According to r²SCAN, a vacancy of Si in zinc-blende SiGe (F-43m) (an ordered alloy, net spin 1 μB at charge +1 and 0 μB at charge 0) (remark: the spin is unsure; this method missed its lab check) has a charge-state transition level (+/0) referenced to the VBM of 0.02 eV and a charge-state transition level (+/0) under the CBM of 0.75 eV.

According to DD-RSH-CAM, the gold interstitial (Au_i) in sinoite (disilicon dinitride oxide) (remark: a lower state may be missing; spin-orbit coupling matters here, and is left out; the carriers may be the host's own; less sure for a partly filled d or f shell; a charge may not be stable; the host's gap may be too wide; this method missed its lab check) has a charge-state transition level (3+/2+) referenced to the VBM of 0.39 eV, a charge-state transition level (3+/2+) under the CBM of 7.72 eV, a charge-state transition level (2+/+) referenced to the VBM of 0.47 eV and a charge-state transition level (2+/+) under the CBM of 7.63 eV.

According to HISS, a native silicon interstitial (Si_i) in 4H-silicon carbide (net spin moment: 1 μB for charge +1, 0 μB for charge 0) (remark: a lower state was found; one charge is never the lowest (negative U); this method missed its lab check) has a charge-state transition level (+/0) referenced to the VBM of 2.16 eV and a charge-state transition level (+/0) under the CBM of 1.52 eV.

At the rev-vdW-DF2 level, S_Ga defect in a free-standing GaS monolayer (remark: such values missed their lab check) shows a charge-state transition level (-/2-) referenced to the VBM of 2.77 eV, a charge-state transition level (-/2-) under the CBM of -0.34 eV and a charge-state transition energy E(-1/-2) on the absolute vacuum scale of -3.68 eV.

At the HSE06 level, substitutional defect Ru_S in an unsupported 2H-MoS2 sheet one monolayer thick (remark: a charge is only barely stable; such values missed their lab check) shows a charge-state transition level (0/-) referenced to the VBM of 2.19 eV, a charge-state transition level (0/-) under the CBM of 0.03 eV and a charge-state transition energy E(0/-1) on the absolute vacuum scale of -4.18 eV.

According to r²SCAN+rVV10, Mo monovacancy in a free-standing MoSi2N4 monolayer (remark: such values missed their lab check) has a charge-state transition level (0/-) referenced to the VBM of 0.96 eV, a charge-state transition level (0/-) under the CBM of 0.95 eV, a charge-state transition energy E(0/-1) on the absolute vacuum scale of -4.52 eV, a charge-state transition level (-/2-) referenced to the VBM of 1.84 eV, a charge-state transition level (-/2-) under the CBM of 0.06 eV and a charge-state transition energy E(-1/-2) on the absolute vacuum scale of -3.63 eV.

At the HSE06 level, P replacing one Se atom in isolated 1L puckered GeSe (remark: such values missed their lab check) shows a charge-state transition level (0/-) referenced to the VBM of 0.61 eV, a charge-state transition level (0/-) under the CBM of 1.30 eV and a charge-state transition energy E(0/-1) on the absolute vacuum scale of -4.51 eV.

According to HSE06, Cl_Se in free-standing monolayer Janus 2H-MoSSe (remark: such values missed their lab check) has a charge-state transition level (+/0) referenced to the VBM of 1.25 eV, a charge-state transition level (+/0) under the CBM of 0.85 eV, a charge-state transition energy E(+1/0) on the absolute vacuum scale of -4.81 eV, a charge-state transition level (0/-) referenced to the VBM of 2.11 eV, a charge-state transition level (0/-) under the CBM of -0.01 eV and a charge-state transition energy E(0/-1) on the absolute vacuum scale of -3.96 eV.

At the DD-RSH-CAM + a hydrogenic model with r²SCAN's band mass level, a gadolinium substitutional on zinc (Gd_Zn) in zinc orthostannate (P4122) (Wyckoff position 4c, coordinated by 4 O at an average distance of 1.99 Å) (remark: the host's gap may be too wide; this method missed its lab check; 4f levels left out) shows a charge-state transition level (+/0) referenced to the VBM of 4.75 eV and a charge-state transition level (+/0) under the CBM of 0.03 eV.

According to r²SCAN, interstitial Pb in amorphous Si3N4 (mean over the most stable site of each cell) (remark: not checked against measurements; a learned potential made the glass; the guest binds to a flaw of the glass in some cells) has a charge-state transition level (2+/0) referenced to the VBM of 1.22 eV.

At the HSE06 level, the hydrogen interstitial complexed with a carbon substitutional on silicon (H_i–C_Si) in low quartz (silicon dioxide) (most stable configuration of each charge state) (remark: not checked against measurements) shows a charge-state transition level (+/-) referenced to the VBM of 4.91 eV, a linear pressure coefficient of ε(+1/-1) − E_VBM of 50 meV/GPa and a pressure coefficient of E_C − ε(+1/-1) of 55 meV/GPa.

At the DD-RSH-CAM + a hydrogenic model with r²SCAN's band mass level, a cadmium substitutional on indium (Cd_In) in zinc-blende indium(III) arsenide (F-43m) (remark: spin-orbit coupling matters here, and is left out; this method missed its lab check) shows a charge-state transition level (0/-) referenced to the VBM of 0.02 eV and a charge-state transition level (0/-) under the CBM of 0.51 eV. In the lab, InAs (F-43m) shows a defect level above the valence band of 11 meV, or 0.011 eV (for Cd, acceptor) and a defect level above the valence band of 20 meV (for Cd, acceptor).

At the dielectric-dependent range-separated hybrid r²SCAN level, Se-site vacancy in a freestanding trigonal-prismatic (2H) MoSe2 monolayer (remark: such values missed their lab check) shows a charge-state transition level (+/0) referenced to the VBM of -0.01 eV, a charge-state transition level (+/0) under the CBM of 2.44 eV, a charge-state transition energy E(+1/0) on the absolute vacuum scale of -5.99 eV, a charge-state transition level (0/-) referenced to the VBM of 1.74 eV, a charge-state transition level (0/-) under the CBM of 0.70 eV and a charge-state transition energy E(0/-1) on the absolute vacuum scale of -4.25 eV.

According to r²SCAN, an arsenic substitutional on oxygen (As_O) in wurtzite zinc(II) oxide (most stable configuration of each charge state) (remark: not checked against measurements) has a charge-state transition level (0/-) referenced to the VBM of 1.17 eV, a linear pressure coefficient of ε(0/-1) − E_VBM of -3 meV/GPa and a pressure coefficient of E_C − ε(0/-1) of 14 meV/GPa. Measurements on ZnO (P63mc) find a defect level above the valence band of 115 meV (for As, As-related acceptor, shallower of two, photoluminescence).

At the DD-r²SCAN level, the carbon interstitial (C_i) in β-gallium(III) oxide (C2/m) (net spin moment: 1 μB for charge -1, 0 μB for charge -2) shows a charge-state transition level (-/2-) referenced to the VBM of 4.54 eV and a charge-state transition level (-/2-) under the CBM of 1.00 eV.

According to HSE06, substitutional defect Os_W in an unsupported 2H-WSe2 sheet one monolayer thick (remark: such values missed their lab check) has a charge-state transition level (2+/+) referenced to the VBM of -0.07 eV, a charge-state transition level (2+/+) under the CBM of 2.15 eV, a charge-state transition energy E(+2/+1) on the absolute vacuum scale of -5.55 eV, a charge-state transition level (+/0) referenced to the VBM of 0.69 eV, a charge-state transition level (+/0) under the CBM of 1.39 eV and a charge-state transition energy E(+1/0) on the absolute vacuum scale of -4.79 eV.

According to DD-RSH-CAM, a tin substitutional on sulfur (Sn_S) in tungstenite (tungsten disulphide) (P63/mmc) has a charge-state transition level (0/-) referenced to the VBM of 0.67 eV, a charge-state transition level (0/-) under the CBM of 0.95 eV, a charge-state transition level (-/2-) referenced to the VBM of 1.13 eV and a charge-state transition level (-/2-) under the CBM of 0.49 eV.

According to r²SCAN+rVV10 with HSE06 band edges, the silicon interstitial (Si_i) in hexagonal cadmium selenide (remark: a lower state may be missing; the guest may have taken a host atom's site; spin-orbit coupling matters here, and is left out; an unsure finite-size correction) has a charge-state transition level (4+/2+) referenced to the VBM of 0.38 eV and a charge-state transition level (4+/2+) under the CBM of 1.21 eV.

According to G0W0@r²SCAN + r²SCAN relaxation energies, interstitial Al in HfSiO4 (I41/amd) (remark: a lower state may be missing; the guest may have taken a host atom's site; the carriers may be the host's own; a charge may not be stable; the host's gap may be too narrow; the carriers probably lie mostly on the host's atoms; not converged with the cell's size; not checked against measurements) has a charge-state transition level (-/3-) referenced to the VBM of 7.17 eV.

At the DD-RSH-CAM level, Sn on S's site in 1T-HfS2 (P-3m1) (remark: not converged with the cell's size) shows a charge-state transition level (4+/2+) referenced to the VBM of 1.47 eV and a charge-state transition level (4+/2+) under the CBM of 0.58 eV.

At the DD-RSH-CAM level, B on O's site in HfZrO4 (P-1) (an ordered alloy, on the 2i site with 1 Hf + 2 Zr + 1 O neighbours at a mean 2.20 Å) shows a charge-state transition level (3+/+) referenced to the VBM of 4.37 eV, a charge-state transition level (3+/+) under the CBM of 2.14 eV, a charge-state transition level (+/-) referenced to the VBM of 5.31 eV, a charge-state transition level (+/-) under the CBM of 1.20 eV, a charge-state transition level (-/3-) referenced to the VBM of 5.42 eV and a charge-state transition level (-/3-) under the CBM of 1.10 eV.

At the HSE06 level, an arsenic substitutional on gallium (As_Ga) in cubic gallium(III) phosphide (remark: a charge may not be stable) shows a charge-state transition level (0/-) referenced to the VBM of 2.16 eV and a charge-state transition level (0/-) under the CBM of 0.10 eV.

At the r²SCAN level, substitutional N at the O site in a-InGaZnO with In:Ga:Zn = 1:3:2 (oxygen position formerly bound to one gallium (1.89 Å) and three zinc atoms (1.99, 1.99, 2.00 Å)) (remark: a learned potential made the glass; not checked against measurements, and a related check on crystals missed; one site in one model) shows a charge-state transition level (+/-) referenced to the VBM of 0.86 eV.

At the DD-RSH-CAM level, a rhenium substitutional on germanium (Re_Ge) in ordered Ge0.25Si0.75 (P-4m2) (ordered alloy) (remark: spin-orbit coupling matters here, and is left out; less sure for a partly filled d or f shell; this method missed its lab check) shows a charge-state transition level (0/-) referenced to the VBM of 0.31 eV and a charge-state transition level (0/-) under the CBM of 0.58 eV.

According to G0W0@r²SCAN + r²SCAN relaxation energies, a beryllium substitutional on silicon (Be_Si) in beta-silicon nitride (P63/m) (remark: the host's gap may be too narrow; not converged with the cell's size; not checked against measurements) has a charge-state transition level (-/2-) referenced to the VBM of 1.75 eV.

At the r²SCAN level, Cr on Ga's site in wurtzite GaN (P63mc) (in its lowest form at each charge) (remark: not checked against measurements) shows a charge-state transition level (+/0) referenced to the VBM of 1.84 eV, a linear pressure coefficient of ε(+1/0) − E_VBM of 9 meV/GPa and a pressure coefficient of E_C − ε(+1/0) of 26 meV/GPa.

According to HSE06, the ruthenium interstitial (Ru_i) in B3 aluminum antimonide (remark: a lower state may be missing; spin-orbit coupling matters here, and is left out; less sure for a partly filled d or f shell; a charge may not be stable; this method missed its lab check) has a charge-state transition level (0/2-) referenced to the VBM of 1.53 eV and a charge-state transition level (0/2-) under the CBM of 0.22 eV.

At the HSE06 level, the fluorine interstitial (F_i) in m-hafnia (μ_tot(q = +1) = 2 μB, μ_tot(q = 0) = 1 μB, q = 0 in a metastable atomic configuration) (remark: the same atoms are lower as another defect) shows a charge-state transition level (+/0) referenced to the VBM of 0.61 eV and a charge-state transition level (+/0) under the CBM of 5.11 eV.

According to HSE06, a vacancy of S in free-standing monolayer PdS2 (pentagonal) (remark: such values missed their lab check) has a charge-state transition level (-/2-) referenced to the VBM of 2.71 eV, a charge-state transition level (-/2-) under the CBM of -0.52 eV and a charge-state transition energy E(-1/-2) on the absolute vacuum scale of -3.49 eV.

At the r²SCAN+rVV10 on r²SCAN geometries level, interstitial Sb in amorphous Si3N4 (mean over the most stable site of each cell) (remark: not checked against measurements; a learned potential made the glass; the guest binds to a flaw of the glass in some cells) shows a charge-state transition level (3+/2+) referenced to the VBM of 0.89 eV, a charge-state transition level (2+/+) referenced to the VBM of 0.91 eV, a charge-state transition level (+/0) referenced to the VBM of 1.69 eV and a charge-state transition level (0/-) referenced to the VBM of 1.94 eV.

According to r²SCAN+rVV10 + SOC, Sb_Se in free-standing monolayer 1T-PtSe2 (remark: such values missed their lab check) has a charge-state transition level (+/0) referenced to the VBM of -0.13 eV, a charge-state transition level (+/0) under the CBM of 1.52 eV, a charge-state transition energy E(+1/0) on the absolute vacuum scale of -5.88 eV, a charge-state transition level (0/-) referenced to the VBM of 0.67 eV, a charge-state transition level (0/-) under the CBM of 0.73 eV and a charge-state transition energy E(0/-1) on the absolute vacuum scale of -5.08 eV.

According to r²SCAN with HSE06 band edges, interstitial Zn in alpha-AlF3 (R-3c) (remark: a lower state may be missing; the host's gap may be too narrow) has a charge-state transition level (+/0) referenced to the VBM of 7.29 eV and a charge-state transition level (+/0) under the CBM of 3.22 eV.